Computed values

[hybrid DFT (HSE06)] hexagonal GaZr3Hf3Sb2(10-10) in P-62m, hexagonal, 6.5 Å film (remark: doubtful: it includes the strain energy of another functional's geometry): surface energy γ = 1.80 J/m2
[DFT (r2SCAN)] orthorhombic PdScSi(001) in Pnma, orthorhombic, 14.9 Å film: average nearest-neighbor distance = 2.564 Å, z_max − z_min of the slab's atomic positions = 13.50 Å, shortest interatomic distance = 2.417 Å